PBEsol on HSE06 geometries run on alpha-Al2O3 in R-3c, Ga atom occupying an Al lattice site paired with a Si atom occupying an Al lattice site, charge 0, spin 1/2, about C3 symmetry, nucleus: O with 4 Al at 1.82 to 2.02 Å, 4.17 Å from the atom with the most spin, mean of 3 alike (remark: this charge is never the stable one; the sign means little, as η is near 1) finished: ¹⁷O CQ = 2.04 MHz
r2SCAN on HSE06 geometries run on monoclinic HfO2 in P21/c, Mg on Hf's site next to Sc on Hf's site, charge 0, spin 1/2, about C1 symmetry, nucleus: O with 2 Hf at 2.01 to 2.09 Å and 1 Sc at 2.10 Å, 2.56 Å from the atom with the most spin finished: ¹⁷O CQ = 0.89 MHz, Voronoi spin population of the atom = 0.074 electrons